First-principles data

According to SOGGA11, Ti6CoIn2 in P-62m has an average DOS within approximately ±0.4 eV of the Fermi level of 1.366 states/eV per atom. At the GGA-PBEsol level, the Nb-Fe-Ga compound Nb2FeGa3 in P63/mmc shows an average DOS within approximately ±0.4 eV of the Fermi level of 0.683 states/eV per atom, a spin polarisation in the vicinity of the Fermi level of -8.43 %, a modulus of rigidity (Hill average) of 98.19 GPa, a Young's modulus E in the Hill approximation of 248.6 GPa, a single-crystal elastic constant C11 of 295.2 GPa and a single-crystal elastic constant C12 of 119.2 GPa. At the GFN1-xTB (tight binding) level, Sc substituting for Ti in TiS in P-6m2 (1 in 18) shows an average DOS within approximately ±0.4 eV of the Fermi level of 2.570 states/eV per atom. At the HSE06 level, Ba4N4ClF in C2 shows an average DOS within approximately ±0.4 eV of the Fermi level of 0.180 states/eV per atom. According to LDA, neutral platinum on the iridium site (Pt(Ir)) in Sr-Ir-Pt compound Sr6IrPt in P-31c (supercell of 32 atoms) has an average DOS within approximately ±0.4 eV of the Fermi level of 0.538 states/eV per atom. At the HSE06 level, tantalum tungsten molybdenum nitride (Ta2WMoN4) in P2/m shows an average DOS within approximately ±0.4 eV of the Fermi level of 0.305 states/eV per atom. At the OFR2 level, ordered Ge1.5Si3.5C in P3m1 shows an average DOS within approximately ±0.4 eV of the Fermi level of 0.091 states/eV per atom. At the r2SCAN+SOC level, Na substituting for Nb in beta-Nb2C in P-31m (1 in 18) shows an average DOS within approximately ±0.4 eV of the Fermi level of 0.486 states/eV per atom. At the r²SCAN level, C substituting for N (site 6 of 6) in HfTa3N6 in P21/m (1 in 24) shows an average DOS within approximately ±0.4 eV of the Fermi level of 0.148 states/eV per atom. According to r2SCAN+rVV10, a neutral indium vacancy defect (v(In)) in indium cobalt antimonide (InCoSb) in F-43m (supercell of 24 atoms) has an average DOS within approximately ±0.4 eV of the Fermi level of 0.762 states/eV per atom. At the HSE06 level, a silicon atom occupying a phosphorus lattice site (Si(P)) (next to 3 Al and 1 In) in InAl2P2Sb in P3m1 (Si doping level: 25%) shows an average DOS within approximately ±0.4 eV of the Fermi level of 0.146 states/eV per atom. At the HISS level, the Au-Ga-Sn compound Au4Ga3Sn3 in P3m1 (remark: doubtful) shows an average DOS within approximately ±0.4 eV of the Fermi level of 0.291 states/eV per atom.